Simulation summary

Crystal & System & Theory & Remark & E$_a$ of the reverse step, with the products adsorbed apart as the reference [eV] \\
\hline
the reaction SiH4* → SiH3* + H* on Ru(0001) precovered with 3.1 Me-amd per nm² & 1.59 nm² cell, Me-amd: N,N'-dimethylacetamidinate & rev-vdW-DF2 & this method missed its lab check on clean surfaces' barriers & 0.69 \\